DFT results

Within DFT (PBE), Ni2GeAl (space group P4/mmm) is found to have a formation enthalpy of -0.4 eV per atom. EuSrAgAuAs2 (space group P3m1) (superlattice period 1 + 1) was studied in DFT (PBEsol), where its volume per atom equals 23 Å³/atom. A sheet of B2CTe (two layers, turned 180°, B over B) was studied in DFT-LDA, where its average DOS within approximately ±0.2 eV of the Fermi level equals 0.218 states/eV per atom. A two-dimensional structure of NbS2 (bilayer, parallel stacking, S over S) was studied in rVV10, where its work function φ equals 5.5 eV. Within hybrid DFT (HSE06), a two-dimensional structure of BiSbSe3 (bilayer, parallel stacking, Se over Se) (remark: doubtful) is found to have a valence band maximum below the vacuum level of 5.8 eV. A sheet of MnBi2Te4 (two layers, parallel, Te over Te) was studied in DFT-LDA, where its maximum site-projected spin moment equals 4.007 μ_B. Within hybrid DFT (HSE06), a two-dimensional structure of MoTe2 (2L, θ = 0°, Te-over-hollow registry) is found to have a calculated electronic band gap of 1.5 eV. Within PET-OMAD-S (machine-learned potential), Cs2CdPbBr6 (space group P4/mmm) (superlattice period 1 + 1) is found to have a volume per atom of 37 Å³/atom. Within HSEsol, CuPt-type GaAs0.5Sb0.5 is found to have a calculated electronic band gap of 0.0 eV. When GaAs0.5Sb0.5 (alloy, F-43m) is measured, the band gap is 0.81 eV. Within DFT (PBEsol), HfTiPdZn (space group P4/mmm) (superlattice period 2 + 2) is found to have a volume per atom of 16 Å³/atom. ordered Hf0.5Zr0.5S2 (space group P-3m1) (superlattice period 2 + 2) was studied in PBE+D3(BJ), where its volume per atom equals 22 Å³/atom. Within r²SCAN+rVV10, a sheet of InTe (two layers, turned 180°, Te over Te) is found to have a conduction band minimum below the vacuum level of 3.9 eV. Within revPBE, MgZnSi2O6 (space group Cm) (superlattice period 1 + 1) is found to have a conduction-band effective mass of 0.33 mₑ. A sheet of InGaSe2 (two layers, turned 180°, Se over In) was studied in PBE+D3(BJ) (remark: doubtful), where its valence band maximum below the vacuum level equals 5.8 eV. Within DFT-LDA, GeC (space group P-6m2) is found to have a calculated electronic band gap of 1.3 eV. ordered ZnTe0.5Se0.5 (space group P3m1) was studied in DFT-LDA, where its conduction-band effective mass equals 0.09 mₑ. Co2NiPdSi3Ge (space group Pm) (1 + 1 superlattice) was studied in DFT (PBE), where its formation enthalpy equals -0.4 eV per atom. A two-dimensional structure of VSSe (2L, θ = 180°, Se atop V) was studied in PBE+D3(BJ) (remark: doubtful), where its adhesion energy between the two layers equals 0.610 J m-2. CsSnIClBr (space group Pmmm) (superlattice period 1 + 1) was studied in DFT-LDA, where its calculated electronic band gap equals 0.3 eV. Pd2SnGe (space group Pmn21) was studied in PET-OMat-S (machine-learned potential), where its volume per atom equals 18 Å³/atom. In2AlGaN4 (space group I-4) (superlattice period 1 + 1) was studied in HSE06@PBE, where its calculated electronic band gap equals 1.9 eV. Within revPBE, TiMo2RuN2 (space group Imm2) is found to have a calculated electronic band gap of 0.0 eV. A sheet of CoCl2 was studied in hybrid DFT (HSE06), where its maximum site-projected spin moment equals 2.632 μ_B. Within MACE-MPA-0 (machine-learned potential), Ba2ZrTiO6 (space group Pmm2) is found to have a formation enthalpy of -3.3 eV per atom. Within DFT (r2SCAN), Li4Ag2BiSb (space group P-4m2) (superlattice period 3 + 3) is found to have a crystallographic density D_x of 6.357 g cm⁻³, an avg. NN distance r_NN of 2.886 angstrom, an a-axis length of 4.748 angstrom, a lattice parameter c of 19.96 angstrom, an average bond length from Bi to its 8 closest atoms of 2.932 angstrom and an average bond length from Sb to its 8 closest atoms of 2.866 angstrom. Within DFT (PBEsol), Y2PtAuZn2 (space group P4mm) (superlattice period 2 + 2) (remark: doubtful: the k-mesh, or the interpolation on it, may be too coarse) is found to have an average DOS within approximately ±0.4 eV of the Fermi level of 0.435 states/eV per atom. A two-dimensional structure of HfSTe was studied in PBE+D3(BJ), where its a-axis length equals 3.758 angstrom, its avg. NN distance r_NN equals 2.655 angstrom and its vertical distance between the top and bottom atoms equals 3.225 angstrom. A two-dimensional structure of Sb2Se2Te (bilayer, parallel stacking, Se over Te) was studied in DFT-LDA (remark: doubtful), where its valence band maximum below the vacuum level equals 4.8 eV. K2Cu2MnCdS4 (space group P-4m2) (superlattice period 1 + 1) was studied in DFT (PBEsol), where its conduction-band effective mass equals 2.13 mₑ. Zn2Cd2S2TeSe (space group Fmm2) (1 + 1 superlattice) was studied in DFT (PBEsol), where its calculated electronic band gap equals 0.7 eV. A two-dimensional structure of WSSe (2L, θ = 0°, Se-over-hollow registry) was studied in LDA+SOC (remark: doubtful), where its valence band maximum below the vacuum level equals 5.8 eV. Cd4MgZnN4 (space group P4/nmm) (2 + 2 superlattice) was studied in DFT (PBEsol), where its volume per atom equals 15 Å³/atom.